According to r2SCAN, CaCu3O4 (space group Pm-3n, no. 223) has a B_0 of 168 GPa.